Calculated properties

| Formula | Symmetry | Method | Excess enthalpy over a mechanical mixture of Pm InGaPSb and Pm InAlPSb [meV per atom] |
|---|---|---|---|
| In2AlGaP2Sb2 | Pm | revTPSS | 0.714 |